- HfGeSeTe3 (Cmc21), at 6 GPa: WC calculated band gap 0.00 eV
- Sc$_{6}$AlGaO$_{2}$ (Fmmm, no. 69), -1% uniaxial strain along [010]: HSE06 calculated band gap 0.00 eV